Computed values

We ran ωB97M-V/SMD//B3LYP-D4 on the aqueous cleavage of the Si-Ge bond of SiH-Ge at a corner of a ten-atom cage cut from silicon and capped with H, as on a (111) face, with Si elsewhere (a cluster model of SiGe) by F⁻ (associative attack at 1 molar etchant, with 3 more water molecules included explicitly) (remark: this method missed its lab check; ωB97M-V's barriers for Ge and SiGe are far above those from measured etch rates) and found that its Gibbs energy barrier at 25 °C (largest rise from the reactants or any minimum reached first) is 91.8 kJ/mol, its log10 of the Eyring rate per bond in s⁻¹ (25 °C, 1 mol/L of etchant) is -3.3 and its log10 of the second-order Eyring rate constant per bond in L mol⁻¹ s⁻¹ (25 °C, dilute limit) is -3.3.
We ran ωB97M-V/SMD//B3LYP-D4 on the aqueous B(OH)2-OSi(OH)3 + H2O reaction (B-O cleavage, borosilicate glass cluster model) (competing associative path, not the lowest found, 4 extra explicit waters, pure water) (remark: this method missed its lab check) and found that its Gibbs energy barrier at 25 °C (largest rise from the reactants or any minimum reached first) is 57.8 kJ/mol.
When the aqueous cleavage of the Si-O bond of Si(OH)3-OGe(OH)3 (a cluster model of SiGe's oxide) by HF with H3PO4 (reactants plus 3 explicit H2O, preformed etchant complex conc. 1 M, associative mechanism, alt. to lowest path found) is calculated with PBE0-D3(BJ)/SMD//B3LYP-D4 (remark: this method missed its lab check), the Gibbs energy barrier at 25 °C (largest rise from the reactants or any minimum reached first) is 59.4 kJ/mol.
When the Si(NHSiH3)(OH)2-NHSiH3 + NH4⁺/HF2⁻ reaction in water (Si–N cleavage, silicon nitride cluster model) (reactants plus 3 explicit H2O, preformed etchant complex conc. 1 M, associative mechanism, alt. to lowest path found) is calculated with ωB97M-V/SMD//B3LYP-D4 (remark: this method missed its lab check; ωB97M-V's Si-N barriers are far below those from measured etch rates), the Gibbs energy barrier at 25 °C (largest rise from the reactants or any minimum reached first) is 49.0 kJ/mol.
When Si-O bond breaking by H2O, with assistance from H3PO4, in the water-solvated SiF3-OSi(OH)2F cluster model of SiO2 (associative attack at 1 molar etchant, with 3 more water molecules included explicitly) is calculated with ωB97M-V/SMD//B3LYP-D4 (remark: this method missed its lab check; rough, as its top isn't a saddle), the Gibbs energy barrier at 25 °C (largest rise from the reactants or any minimum reached first, even off the path) is 39.0 kJ/mol.
We ran ωB97M-V/C-PCM//B3LYP-D4 on the wet-etch step in which aqueous NH2OH, reacting through its O, breaks the W-O bond of WO2(OH)-OWO2OH (cluster model for WO3) (with 3 more explicit water molecules and 1 mol dm⁻³ etchant, entering group attaches to the metal first, not the most favourable route found) (remark: this method missed its lab check; the metal has fewer neighbors than in many solids, so may react far more easily than its film; the metal may hold too few waters; ωB97M-V's barriers on metals are below measured ones; forms with a further bridge, which can be much lower, were left out) and found that its Gibbs energy barrier at 25 °C (largest rise from the reactants or any minimum reached first) is 71.6 kJ/mol.
When the aqueous cleavage of the Si-O bond of Si(C(CH3)3)(CH3)2-OSiH3 (a cluster model of a silylated oxide or low-k film) by HF2⁻ (3 additional explicit H₂O, etchant at 1 mol L⁻¹, alternative pathway (associative) rather than the lowest found) is calculated with ωB97M-V/SMD//B3LYP-D4 (remark: this method missed its lab check), the Gibbs energy barrier at 25 °C (largest rise from the reactants or any minimum reached first) is 98.8 kJ/mol.
When the aqueous cleavage of the Si-H bond of SiH-H on an edge of a ten-atom cage cut from silicon and capped with H, as on a (100) face (a cluster model of silicon) by HF with H3O⁺ (3 extra explicit H2O, [preassociated etchant] = 1 M, direct route, no adduct) is calculated with ωB97M-V/SMD//B3LYP-D4 (remark: this method missed its lab check), the Gibbs energy barrier at 25 °C (largest rise from the reactants or any minimum reached first) is 98.7 kJ/mol and the log10 of the Eyring rate per bond in s⁻¹ (25 °C, 1 mol/L of preassociated etchant) is -4.5.
When the aqueous oxidation of the Si-Si bond of SiH2F-SiH3 (a cluster model of silicon) by H2O2 with HF (3 further explicit waters, etchant at 1 mol/L, its parts already together, one-step oxidation) is calculated with PBE0-D3(BJ)/SMD//B3LYP-D4 (remark: this method missed its lab check), the Gibbs energy barrier at 25 °C (largest rise from the reactants or any minimum reached first) is 67.4 kJ/mol and the log10 of the Eyring rate per bond in s⁻¹ (25 °C, 1 mol/L of preassociated etchant) is 1.0.
We ran ωB97M-V/SMD//B3LYP-D4 on aq. H2O2 oxidation of SiH2(GeH3)-GeH3 (Si-Ge bond, SiGe cluster model) (with 2 extra water molecules treated explicitly, 1 mol L⁻¹ etchant, oxidation via a multistep mechanism) (remark: this method missed its lab check; ωB97M-V's barriers for Ge and SiGe are far above those from measured etch rates) and found that its Gibbs energy barrier at 25 °C (largest rise from the reactants or any minimum reached first) is 129.9 kJ/mol, its log10 of the Eyring rate per bond in s⁻¹ (25 °C, 1 mol/L of etchant) is -10.0 and its log10 of the second-order Eyring rate constant per bond in L mol⁻¹ s⁻¹ (25 °C, dilute limit) is -10.0.
We ran ωB97M-V/C-PCM//B3LYP-D4 on the breaking of the Si-N bond in a cluster model of SiCN, SiF3-N(CH3)2, on reaction with H3PO4 in the aqueous phase (3 additional explicit H₂O, etchant at 1 mol L⁻¹, alternative pathway (associative) rather than the lowest found) (remark: this method missed its lab check; ωB97M-V's Si-N barriers are far below those from measured etch rates) and found that its Gibbs energy barrier at 25 °C (largest rise from the reactants or any minimum reached first) is 77.3 kJ/mol.
We ran ωB97M-V/SMD//B3LYP-D4 on the aqueous cleavage of the Ta-O bond of TaO(OH)2-OTaO(OH)2 (a cluster model of Ta2O5) by H3PO4 (1 further explicit water, etchant at 1 mol/L, a path on which the metal first binds the new group) (remark: this method missed its lab check; the metal has fewer neighbors than in many solids, so may react far more easily than its film; the metal may hold too few waters; ωB97M-V's barriers on metals are below measured ones; forms with a further bridge, which can be much lower, were left out) and found that its Gibbs energy barrier at 25 °C (largest rise from the reactants or any minimum reached first) is 64.4 kJ/mol and its log10 of the Eyring rate per bond in s⁻¹ (25 °C, 1 mol/L of etchant) is 1.5.